Calculated properties

With ωB97M-V//ωB97X-D3(BJ), we obtain for the gas-phase dissociative ionization e⁻ + PdMe2(PMe3) → PdMe(PMe3)⁺ + CH3 + 2 e⁻ (remark: not checked against measurements) a thermochemical threshold Eth(0 K) of 7.77 eV.
With PBEsol ΔSCF on HSE06 geometries, we obtain for a Zn atom (bonded to 1 H at 1.79 Å and 3 O at 1.90 to 2.04 Å; bonded to the added H; 1.7 Å into the amorphous InGaZnO4 from the interface) at an O vacancy with added 2 H (charge +2; 1.7 Å into the amorphous InGaZnO4 from the interface) in a stack of amorphous Al2O3 on amorphous InGaZnO4 (remark: atoms' shifts narrowly missed their lab check; one small model of the interface) a Zn 2p chemical shift from the average binding energy in the bulk-like region of the amorphous InGaZnO4 in the absence of the defect of 1.07 eV, a ΔE_init(Zn 2p) relative to the mean binding energy inside defect-free a-InGaZnO4 of 1.17 eV and a Zn 2p binding energy shift arising from final-state effects, relative to the average line inside the amorphous InGaZnO4 in the absence of the defect of -0.10 eV.